Hf3Ti2S2Se8 (C2/m), neutral sulfur-on-selenium antisite defect (site 3 of 4), calculated in a cell of 45 atoms by rVV10 => density of states within about 0.4 eV of the Fermi level 0.238 states/eV per atom
Mo9PtNiCu (P4mm), Nb substituting for Mo (next to 8 Mo and 4 Ni), 1 in 36 by PBEsol => substitution energy -0.04 eV
HfPdAu2 (Pmmn), (001) face, film thickness 5.0 Å by LDA => density of states within about 0.2 eV of the Fermi level 0.528 states/eV per atom
PtTe, (101) film, t ≈ 14 Å, outermost Te atoms replaced with Se by HISS => theoretical band gap 1.08 eV
Fe2Ir9Ni (P4/mmm), neutral nickel-on-iron antisite defect, calculated in a cell of 48 atoms by r²SCAN+rVV10 => density of states within about 0.4 eV of the Fermi level 1.028 states/eV per atom, spin polarisation near the Fermi level 8.62 %, net spin moment of the cell 33.95 μB, largest spin moment on one atom 3.179 μB
La2Rh3GaSi4 (P-4m2), neutral native silicon interstitial, calculated in a cell of 30 atoms by r²SCAN => density of states within about 0.4 eV of the Fermi level 0.433 states/eV per atom
germanium(II) telluride (GeTe), neutral tellurium-site vacancy in a sheet, 32-atom cell, Te-rich growth conditions by PET-OMAD-S (machine-learned potential) => formation energy 1.90 eV
MgTiCu4In2 (P4/mmm), scandium-for-titanium substitution, 1/4 substitution by PBEsol => substitution energy -0.64 eV
SnMoTe4 (P-6m2), neutral Sn vacancy, 24-atom cell by r²SCAN+rVV10 => mean outward shift of the defect site's first shell of neighbours -0.281 Å, largest shift of a host atom 0.404 Å
barium dioxide (BaO2) (Cmce), neutral barium-site vacancy (site 2 of 2), calculated in a cell of 24 atoms by r²SCAN => net spin moment of the cell 2 μB, largest spin moment on one atom 0.208 μB
SnFBr (P21/m), sheet, 1L nanosheet by LDA (remark: doubtful: the cells may differ in a second way, such as a distortion that only some of them made, so their differences needn't come from the stated change) => ionization potential 6.12 eV
Sr4PtPd5P6 (Immm), neutral native phosphorus interstitial, calculated in a cell of 32 atoms by HSE06 => density of states within about 0.4 eV of the Fermi level 0.226 states/eV per atom
Ca2MgCu4Si3 (C222), La substituting for Ca, 1 in 6 by HSE06 => density of states within about 0.4 eV of the Fermi level 0.336 states/eV per atom
MgCd4O5 (I4/mmm), (110) face, film thickness 9.3 Å by HISS => theoretical band gap 2.05 eV
La5RuTe4, (001) film, film thickness ~10 Å, plane indexed on the ordered lattice, Ti replacing the outermost Ru atoms by PBEsol => theoretical band gap 0.00 eV
CaPb4S5 (Immm) by SCAN => theoretical widest gap near the Fermi level 1.099 eV, theoretical gap between filled and empty levels 1.099 eV
MgAuZn2 (I4/mmm), (100) face, film thickness 4.0 Å by PBEsol => surface energy 1.00 J/m²
YNi4Sn6 (I-42m), (001) face, film thickness 9.3 Å by LDA => surface energy 0.79 J/m²
Ca5In (P4/mmm), neutral calcium-site vacancy (site 3 of 3), 24-atom cell, Ca-rich growth conditions by PBEsol => formation energy 1.22 eV
Cu3Sn (P63/mmc), Pt substituting for Cu, 16.7% Pt by LAK => density of states within about 0.4 eV of the Fermi level 0.327 states/eV per atom
Ca2Pd4Ga3Sb (P-4m2), neutral calcium-on-palladium antisite defect (site 1 of 3), calculated in a cell of 30 atoms by r²SCAN+SOC => density of states within about 0.4 eV of the Fermi level 0.419 states/eV per atom
Y3RhPd2In2Sn (Amm2), (010) face, film thickness 13.2 Å by PBEsol => work function 3.59 eV
Nb2Fe (I4/mmm), (100) face, film thickness 4.7 Å by N12 (remark: doubtful: it includes the strain energy of another functional's geometry) => surface energy 2.74 J/m²
Ti2Rh4Ni2B (I4/mmm), (101) face, film thickness 17.7 Å by r²SCAN+rVV10 => surface energy 2.72 J/m²